Simulation summary

monoclinic ZrO2 in P21/c, pair made of a magnesium-for-zirconium substitution and a missing oxygen atom, charge +1, spin 1/2, on the O site with 3 Zr at a mean 2.09 Å, about C1 symmetry, nucleus: Zr with 7 O at 2.05 to 2.31 Å, 2.31 Å from the atom with the most spin by DD-PBE0 on HSE06 geometries (remark: this charge is never the stable one; the isotropic part is numerically unsure by about 3 MHz; the isotropic part lacks core polarization) → ⁹¹Zr isotropic hyperfine coupling constant 8.17 MHz